First-principles data

- Au2CuNi3Sn6 (P-31m, No. 162): GGA-PBEsol density of states within about 0.4 eV of the Fermi level 0.431 states/eV per atom
- CuGe2Hf2 (C2/m, No. 12): PET-MAD-S 1.6 (machine-learned potential) energy of formation -0.59 eV per atom
- (101)-oriented La4O2Sn3Sr2 surface (I4/mmm, No. 139), 9.7 Å film: r²SCAN electron affinity 2.36 eV
- (100)-oriented Ir2MgNb2 surface (P4/mbm, No. 127), 7.6 Å film: r²SCAN work function 4.19 eV
- (010)-oriented Cl5Cs2Tl3 surface (C2/m, No. 12), 9.1 Å film: r²SCAN computed smallest direct gap 4.068 eV
- cubic CdCl3Cs, V_{Cs}^0, 35-atom cell, from the pure elements: r2SCAN+rVV10 defect formation energy 6.42 eV
- Nb2RhS6, sheet: r2SCAN+SOC work function 6.14 eV
- Mo3Re2S7Te3 (Cm, No. 8), neutral S antisite on the Re site (site 1 of 2), vs. pure elements, 30 atoms/cell: r2SCAN+rVV10 defect formation energy 2.47 eV
- Ga2RuY6 (P31m, No. 157), V_{Y}^0 (12-fold site), 27-atom cell, from the pure elements: r²SCAN defect formation energy 1.96 eV
- Heusler AlCu2Ti, Re_{Cu}, 25% Re: r²SCAN lattice constant a 6.040 Å, mean distance from the doped site to its 8 nearest neighbours 2.623 Å, change in volume per atom 3.021 %
- MoNb2Ta2W7 (P3m1, No. 156), Zr_{Nb} (14-fold site), 1 in 6: GAM substitution energy 0.97 eV
- B2GeLa3Rh9 (P-3m1, No. 164), V_{Rh}^0 (14-fold site), 30-atom cell, from the pure elements: r2SCAN+rVV10+SOC (remark: doubtful: it includes the strain energy of another functional's geometry) defect formation energy 1.08 eV